* gallium arsenide (GaAs), ($\mathrm{Mg_{Ga}}$–$\mathrm{C_{As}}$) defect complex: r²SCAN ΔE relative to the closest pair (lowest found, q = -2, d = 4.7 Å) 0.16 eV
* aluminum nitride (AlN), ($\mathrm{v_{Al}}$–$\mathrm{Zr_{Al}}$) defect complex: r²SCAN ΔE relative to the closest pair (lowest found, q = -2, d = 4.37 Å) 0.97 eV
* orthorhombic hafnia (HfO$_2$) [Pca2$_1$, orthorhombic], ($\mathrm{Mg_{Hf}}$–$\mathrm{F_{O}}$) defect complex: r²SCAN ΔE relative to the closest pair (lowest found, q = -1, d = 3.26 Å) 0.60 eV, ΔE relative to the closest pair (lowest found, q = -1, d = 3.52 Å) 0.54 eV, ΔE relative to the closest pair (lowest found, q = -1, d = 4.02 Å) 0.59 eV, ΔE relative to the closest pair (lowest found, q = -1, d = 4.34 Å) 0.58 eV, ΔE relative to the closest pair (lowest found, q = -1, d = 4.46 Å) 0.54 eV, ΔE relative to the closest pair (lowest found, q = -1, d = 4.75 Å) 0.60 eV
* germanium (Ge), ($\mathrm{Si_{Ge}}$–$\mathrm{S_{Ge}}$) defect complex: r²SCAN ΔE relative to the closest pair (lowest found, q = +2, d = 4.01 Å) -0.03 eV, ΔE relative to the closest pair (lowest found, q = +2, d = 4.71 Å) -0.05 eV, ΔE relative to the closest pair (lowest found, q = +2, d = 5.68 Å) -0.05 eV
* monoclinic ZrO2 [P21/c], F on O's site next to Ti on Zr's site: r²SCAN ΔE relative to the closest pair (lowest found, q = +1, d = 3.61 Å) 0.09 eV, ΔE relative to the closest pair (lowest found, q = +1, d = 3.75 Å) 0.14 eV, ΔE relative to the closest pair (lowest found, q = +1, d = 3.96 Å) 0.14 eV, ΔE relative to the closest pair (lowest found, q = +1, d = 4.31 Å) 0.08 eV, ΔE relative to the closest pair (lowest found, q = +1, d = 4.57 Å) 0.10 eV, ΔE relative to the closest pair (lowest found, q = +1, d = 4.81 Å) 0.13 eV
* gallium nitride (GaN), ($\mathrm{Sc_{Ga}}$–$\mathrm{Mg_{Ga}}$) defect complex: r²SCAN ΔE relative to the closest pair (lowest found, q = -1, d = 4.5 Å) 0.00 eV
* 3C-SiC [F-43m], O on C's site next to a vacancy of C: r²SCAN ΔE relative to the closest pair (lowest found, q = +2, d = 4.36 Å) 1.23 eV
* β-Ga2O3 [C2/m], Be on Ga's site next to S on O's site: r²SCAN ΔE relative to the closest pair (lowest found, q = -1, d = 3.3 Å) 0.40 eV, ΔE relative to the closest pair (lowest found, q = -1, d = 3.55 Å) 0.46 eV, ΔE relative to the closest pair (lowest found, q = -1, d = 4.29 Å) 0.33 eV, ΔE relative to the closest pair (lowest found, q = -1, d = 4.49 Å) 0.37 eV